Computed values

According to PBEsol ΔSCF on r2SCAN+rVV10 geometries, a surface Ge atom (bonded to 3 Ge, and to N of the adsorbate; 0.6 Å below the adsorbate-free surface's top heavy atom; one of 2 alike) beside intact adsorbed Hf(NMe2)4 on clean Ge(100)-p(2×2) with buckled dimers (coverage 0.78 per nm²) (remark: its lab check passed, but had no case like this; a 3p hole stands in for the 3d one) has an EB(Ge 3d5/2) (adsorbate-free surface E_vac = 0, calibrated to one experimental line) of 33.96 eV and a Ge 3d5/2 relative binding energy (substrate line set to zero) of 0.14 eV. At the r2SCAN ΔSCF on r2SCAN+rVV10 geometries level, a surface Ge atom (bonded to H and 2 Ge, and to C of the adsorbate; 1.4 Å below the adsorbate-free surface's top heavy atom) beside reacted CO (inserted into a surface Ge-Si bond) on Si0.5Ge0.5(100), with OH on each dimer's Si and H on its Ge, on alternate sides of the row (coverage 0.82 per nm²) (remark: one random arrangement of the alloy; a 3p hole stands in for the 3d one; other products may be lower) shows an EB(Ge 3d5/2) (adsorbate-free surface E_vac = 0, calibrated to one experimental line) of 33.62 eV, a Ge 3d5/2 relative binding energy (substrate line set to zero) of 0.30 eV, an initial-state part of BE(Ge 3d5/2) − BE(substrate Ge 3d5/2) of 0.04 eV and a ΔBE_final(Ge 3d5/2) vs. substrate peak of 0.26 eV.